DFT results

| Compound | Symmetry | Case | Functional | Remark | Principal ⁵¹V hyperfine value (smallest in size) [MHz] | Principal ⁵¹V hyperfine value (middle in size) [MHz] | Principal ⁵¹V hyperfine value (largest in size) [MHz] | Core-polarization part of the isotropic ⁵¹V hyperfine coupling [MHz] |
|---|---|---|---|---|---|---|---|---|
| diamond cubic Si | Fd-3m | complex formed by interstitial vanadium and a substitutional Au dopant, charge +1, spin 1/2, about C2v symmetry, nucleus: V with 9 Si at 2.43 to 2.77 Å and 1 Au at 2.75 Å, part of the defect and with the most spin | hybrid DFT (HSE06) | transition-metal guests' couplings missed their lab check; the ground state is unsure; may be spin-contaminated; the orbital term is left out, and may be large | -133 | -170 | -207 | -535 |